[PBEsol] Hf2N2Se (P63/mmc), biaxially strained by -0.8% in the (0001) plane: directionally averaged hole effective mass (harmonic mean) = 0.388 m_e, strain energy Es = 2.355 meV/atom, mean in-plane stress (negative in compression) = -3.021 GPa
[r2SCAN+SOC] AsSb2Te (R-3m), in the Bi2AsTe lattice: computed bandgap = 0.00 eV
[r2SCAN] Ru2CuAl4 (R-3m): near-Fermi-level density of states (DOS, window half-width ≈ 0.2 eV) = 0.249 states/eV per atom
[PBEsol+DMFT] Mn2Mo3Ni3Pt2 (P4/mmm): long-time d-shell moment in the paramagnet (maximum over sites) = 3.534 μ_B, largest instantaneous d-shell magnetic moment = 3.697 μ_B
[r2SCAN+D3(BJ)] gray As (R-3m), at 1 GPa: near-Fermi-level density of states (DOS, window half-width ≈ 0.2 eV) = 0.059 states/eV per atom
[r2SCAN+rVV10] Pt2NiAuAl6 (P3m1): volume = 15.5 Å³ per atom
[PBEsol] PbGa2Te4 (Cccm): directionally averaged hole effective mass (harmonic mean) = 0.401 m_e
[MACE-MPA-0 (machine-learned potential)] InMg5Ni (P4/mmm) (remark: without LO-TO splitting): maximum zone-center phonon frequency (no LO-TO splitting) = 259 cm⁻¹